| Crystal | Space group | Case | Functional | Remark | Result |
|---|---|---|---|---|---|
| quartz (SiO₂) | P3₂21, No. 154 | Hᵢ-As_Si associate, spin state with total moment 0 μB for defect charge +2 and 1 μB for defect charge +1 | HSE06 | it has rearranged away from the named sites; one charge is never the lowest (negative U); the pair isn't bound at some charges | mass-weighted displacement ΔQ between the charge states (+2/+1) 5.49 amu^½ Å; largest displacement of an atom between the charge states (+2/+1) 0.81 Å |
| 4H-SiC | - | point defect W_Si, Si(k) site, total magnetization 1 μ_B (q = +1) and 2 μ_B (q = 0) | HSE06 | - | mass-weighted displacement ΔQ between the charge states (+1/0) 0.86 amu^½ Å; largest displacement of an atom between the charge states (+1/0) 0.06 Å |
| Si | - | Fᵢ-Au_Si associate, spin state with total moment 1 μB for defect charge +1 and 2 μB for defect charge 0 | HSE06 | it has rearranged away from the named sites; the spin is unsure | mass-weighted displacement ΔQ between the charge states (+1/0) 2.23 amu^½ Å; largest displacement of an atom between the charge states (+1/0) 0.13 Å |
| monoclinic HfO₂ | P2₁/c, No. 14 | point defect As_O, O sublattice position coordinated by 3 Hf atoms, mean separation 2.08 Å, total spin magnetization 0 μB (charge state +1), 1 μB (charge state 0) | r²SCAN | it has rearranged away from the named sites; one charge is never the lowest (negative U) | mass-weighted displacement ΔQ between the charge states (+1/0) 5.27 amu^½ Å; largest displacement of an atom between the charge states (+1/0) 0.48 Å |